diffusion of the interstitial C along the Σ9 (221)[1-10] symmetric tilt grain boundary in CsCl-type RuAl | RPBE (remark: not checked against measurements) | E_segr vs the same defect in bulk RuAl (<0 = bound) -0.87 eV